Calculated properties

When the reaction RuO4 → RuO3* + O* at a full inhibitor layer of 1-octanethiol (bound by OctSH → C8H17S* + ½ H2; 6.1 per nm²) on bare Cu(111) (1.48 nm² cell, gas at 10 Pa) is calculated with transition-state theory on rev-vdW-DF2//r2SCAN+rVV10 (remark: not checked against measurements; from a constrained structure, not a true saddle; the top may be a constrained point on the way into the layer; with estimated vibrations), the Arrhenius activation energy of the reaction from the adsorbed state at 250 °C is 2.40 eV, the log10 of the rate constant from the adsorbed state in s⁻¹ at 250 °C is -11.1, the log10 kr (reverse reaction, kr in s⁻¹) at 250 °C is -4.9 and the lg of the reactive collision probability at the surface at 250 °C is -21.3.

We ran transition-state theory on HSE06-D3(BJ)//r2SCAN+rVV10 on the reaction C6H6N* + H2O → aniline + OH* at a full inhibitor layer of aniline (bound by aniline + OH* → C6H6N* + H2O; 4.2 per nm²) on amorphous HfO2 with 6.7 OH per nm² (1.19 nm² cell, gas at 10 Pa) (remark: r2SCAN+rVV10 missed its lab check on layers' densities and losses; a higher saddle may lie on the way; one patch of a glass that a learned potential made) and found that its Arrhenius activation energy of the reaction from the adsorbed state at 250 °C is 0.72 eV, its log10 of the rate constant from the adsorbed state in s⁻¹ at 250 °C is 5.5, its log10 kr (reverse reaction, kr in s⁻¹) at 250 °C is 8.8 and its lg of the reactive collision probability at the surface at 250 °C is -2.9.

We ran transition-state theory on rev-vdW-DF2//r2SCAN+rVV10 on the reaction Ru(tmm)(CO)3 → Ru(tmm)(CO)2* + CO (Ru(tmm)(CO)3 = tricarbonyl(trimethylenemethane)ruthenium) on hydroxylated SiO2(101) in the α-cristobalite phase with 4.9 single (Q³) silanol sites per nm² (in-plane cell area 1.63 nm², pressure of the gas 10 Pa) (remark: this method missed its lab check on sticking probabilities; a lower path may exist) and found that its Arrhenius activation energy of the reaction from the adsorbed state at 250 °C is 1.66 eV, its log10 of the rate constant from the adsorbed state in s⁻¹ at 250 °C is -3.2, its log10 kr (reverse reaction, kr in s⁻¹) at 250 °C is 10.6 and its lg of the reactive collision probability at the surface at 250 °C is -16.3.

When the reaction [C6H13S]* + Mo(CO)6 → [C6H13S]Mo(CO)5* + CO at a full inhibitor layer of hexanethiol (bound by HexSH → C6H13S* + ½ H2; 5.6 per nm²), less one molecule per cell, on bare (100) face of TiN (in-plane cell area 1.78 nm², pressure of the gas 10 Pa) is calculated with transition-state theory on optB88-vdW//r2SCAN+rVV10 (remark: not checked against measurements; a higher saddle may lie on the way; from a constrained structure, not a true saddle; with estimated vibrations), the Arrhenius activation energy of the reaction from the adsorbed state at 250 °C is 2.99 eV, the log10 of the rate constant from the adsorbed state in s⁻¹ at 250 °C is -18.2 and the lg of the reactive collision probability at the surface at 250 °C is -28.8.